{"formula": "Cu₄Zr₃Sc", "sg": "P4/mmm, no. 123", "case": "(110) surface plane, 6.8 Å film", "xc": "r2SCAN+SOC", "E_vac − EF [eV]": 3.7}
{"formula": "Al₃AgNi", "sg": "R3m, no. 160", "case": "(112̄0) surface plane, 5.7 Å film", "xc": "DFT-LDA", "E_vac − EF [eV]": 4.4}
{"formula": "SnCoMg₂", "sg": "P6₃/mmc, no. 194", "case": "(112̄0) surface plane, 8.8 Å film", "xc": "N12", "E_vac − EF [eV]": 3.9}
{"formula": "CuAg₄", "sg": "C2/m, no. 12", "case": "(001) surface plane, 11.4 Å film", "xc": "BEEF-vdW", "remark": "doubtful: the k-mesh, or the interpolation on it, may be too coarse", "E_vac − EF [eV]": 4.4}
{"formula": "TiCuGe", "sg": "Pnma, no. 62", "case": "(010) surface plane, 9.5 Å film", "xc": "vdW-DF3-opt2", "E_vac − EF [eV]": 4.6}
{"formula": "MoW₅", "sg": "P4/mmm, no. 123", "case": "(110) surface plane, 8.9 Å film", "xc": "r²SCAN", "E_vac − EF [eV]": 4.9}
{"formula": "HfTiSSe3", "case": "Ga substituting for Ti in a sheet, 1 in 6", "xc": "r2SCAN+D3(BJ)-ATM", "E_vac − EF [eV]": 6.1}
{"formula": "ordered PbS₀.₆Te₀.₄", "sg": "R3̄m, no. 166", "case": "(010) surface plane, 6.5 Å film", "xc": "SOGGA", "E_vac − EF [eV]": 4.3}
{"formula": "Al₅Co₆Ti", "sg": "Cmmm, no. 65", "case": "(010) surface plane, 12.0 Å film", "xc": "r²SCAN", "E_vac − EF [eV]": 4.9}
{"formula": "Pd₃S₂", "sg": "R32, no. 155", "case": "(101̄1) surface plane, 8.7 Å film", "xc": "optB88-vdW", "E_vac − EF [eV]": 5.1}
{"formula": "NiGeP₃", "sg": "Cc, no. 9", "case": "(010) surface plane, 15.8 Å film", "xc": "r2SCAN+rVV10", "E_vac − EF [eV]": 4.6}
{"formula": "GaNiTa", "sg": "P6̄m2, no. 187", "case": "(112̄0) surface plane, 4.1 Å film", "xc": "GGA-PBEsol", "E_vac − EF [eV]": 4.6}